The (110) face of VCrIrSi (No. 216) (8.2 Å thick film) was studied in r2SCAN (remark: doubtful: it includes the strain energy of another functional's geometry), where its specific surface energy equals 2.1 J/m2.
Within PBEsol, the (001) face of Pd4Te (No. 114) (8.6 Å thick film) is found to have a specific surface energy of 1.3 J/m2.
Within r2SCAN, the (010) face of TiRu3P2 (No. 26) (20.4 Å thick film) is found to have a specific surface energy of 2.3 J/m2.
The (0001) face of Sc2Te3 (No. 167) (9.9 Å thick film) was studied in PBEsol, where its specific surface energy equals 0.0 J/m2.
The (001) face of GdFeO3-type BiMnO3 (8.1 Å thick film) was studied in PET-OMat-S (machine-learned potential), where its specific surface energy equals 0.7 J/m2.
Within r2SCAN, the (010) face of BaIr2In5 (No. 71) (11.8 Å thick film) is found to have a specific surface energy of 0.8 J/m2.
Within SCAN+rVV10, the (100) face of UAsTe (No. 129) (6.1 Å thick film) (remark: doubtful: it includes the strain energy of another functional's geometry) is found to have a specific surface energy of 0.9 J/m2.
Within HISS, the (110) face of BeO (No. 216) (5.4 Å thick film) (remark: doubtful: it includes the strain energy of another functional's geometry) is found to have a specific surface energy of 1.6 J/m2.